First-principles data

At the r²SCAN+rVV10 level, monoclinic (P21/c) Hf0.5Zr0.5O2 with N on 3.12% of the anion sites and compensating vacancies on 1.56% of the O sites (clamped to the polar phase's (111) plane at 0% biaxial strain, in its own lowest orientation, one quasi-random Hf16Zr16O61N2 cell) (remark: the monoclinic phase is strongly distorted) shows an effective coordination number of hafnium of 6.2, a mean bond distance of Hf to its bonded neighbours of 2.119 Å, an effective coordination number of zirconium of 6.2, a mean bond distance of Zr to its bonded neighbours of 2.132 Å, an effective coordination number of oxygen of 3.2 and a mean bond distance of O to its bonded neighbours of 2.127 Å.